Cl$_{6}$CsKNaU (F-43m, No. 216); PBEsol+SOC; net magnetic moment μ 0.3 μB per atom
RbTlS (C2/m), (110) surface, 16.8 Å film; PBEsol; ionization potential (IP) 3.7 eV
S$_{3}$SeTi$_{5}$ (Cm, No. 8); PET-OMAD-S (machine-learned potential); E$_{f}$ -1.4 eV per atom
NiSi (Pmmn), In substituting for Si, 1 in 16; r2SCAN; a 3.286 Å; cell length b 3.009 Å; cell parameter along the c axis 4.711 Å; average bond length at the dopant site (6 nearest neighbors) 2.511 Å; change in average atomic volume 2.964 %
Hf$_{2}$Ta$_{3}$(001) (C2/m, No. 12), 14.5 Å thick; HSE06; DOS near E$_{F}$ (about ±0.2 eV) 0.852 states/eV per atom
Cu$_{2}$STe (P4mm, No. 99); r2SCAN+D3(BJ); a 3.704 Å; cell parameter along the c axis 5.563 Å; ρ 6.239 g cm⁻³; average nearest-neighbor distance 2.360 Å; mean layer spacing 5.563 Å
Y3ScO6 (Cmc21), neutral Sc vacancy, 40-atom cell, from the pure elements; MACE-MPA-0 (machine-learned potential); formation energy 10.0 eV
rutile HfO$_{2}$, neutral O interstitial, in the hafnium-rich limit, using a cell of 24 atoms; r2SCAN; formation energy 7.4 eV
At$_{2}$Cd (R-3m, No. 166), sheet, number of layers: 2; MGGAC; hole conductivity effective mass (directional harmonic mean) 0.586 m_0
BaPt$_{2}$Zn$_{2}$(100) (I4/mmm, No. 139), 10.8 Å thick; r2SCAN; E$_{vac}$ − E$_{F}$ 3.4 eV
C$_{3}$PZr$_{4}$(11-20) (R-3m, No. 166), 8.4 Å thick; r2SCAN+SOC (remark: doubtful: it includes the strain energy of another functional's geometry); specific surface energy 2.8 J m⁻²
C$_{6}$Ta$_{3}$Ti$_{2}$V (P-1, No. 2), Mo substitutional on Ta (site 2 of 2), on 1 of 6 sublattice sites; PBEsol; DOS near E$_{F}$ (about ±0.4 eV) 0.362 states/eV per atom
AsIn$_{4}$P$_{2}$Sb(11-20) (P3m1, No. 156), 4.3 Å thick; PBEsol; specific surface energy 0.4 J m⁻²
Y4SeS2 (R-3m), P substituting for S, 1 in 8; HSE06; DOS near E$_{F}$ (about ±0.4 eV) 0.422 states/eV per atom
InPtY$_{2}$, (110) film, thickness t ≈ 10 Å (ordered-cell indices), Ga substitution at the outermost In sites; MVS; E$_{vac}$ − E$_{F}$ 3.2 eV
Ga$_{4}$Ir$_{2}$Sc(0001) (R-3m, No. 166), 20.7 Å thick; HSE06; calculated band gap 0.0 eV
Ag2RuBr6 (R-3); HSE06+D3(BJ); largest on-site spin moment 1.639 μB
C$_{2}$SiTi$_{2}$W (P6$_{3}$/mmc, No. 194), Sn substitutional on Si, on 1 of 8 sublattice sites; OFR2; DOS near E$_{F}$ (about ±0.4 eV) 0.477 states/eV per atom
In$_{2}$MnZr$_{6}$ (P-62m, No. 189), neutral Zr monovacancy (14-fold site), 27-atom supercell; MS-B86bl; DOS near E$_{F}$ (about ±0.4 eV) 1.015 states/eV per atom
Ga$_{3}$Ir$_{4}$V (C2/m, No. 12), Hg substitutional on Ga (next to 8 Ir and 4 V), on 1 of 12 sublattice sites; LDA; DOS near E$_{F}$ (about ±0.4 eV) 0.552 states/eV per atom; degree of spin polarisation around E$_{F}$ 13.69 %; net spin magnetic moment per cell 0.841 μB; largest on-site spin moment 0.232 μB
BiTi (P4/nmm, No. 129), sheet, number of layers: 2; r2SCAN; DOS near E$_{F}$ (about ±0.2 eV) 0.686 states/eV per atom
NiZrGeAs (P4/nmm); r2SCAN; DOS near E$_{F}$ (about ±0.4 eV) 0.634 states/eV per atom
Ag$_{3}$Fr$_{3}$Sb$_{2}$ (R-3m, No. 166); N12; bulk modulus 15 GPa
Hg$_{2}$Mg$_{3}$Se$_{5}$(100) (I-4m2, No. 119), 8.5 Å thick; BLYP+D3(BJ) (remark: doubtful: it includes the strain energy of another functional's geometry); specific surface energy 0.7 J m⁻²